Ni2AsSe2, sheet by DFT-LDA → electron work function 5.4 eV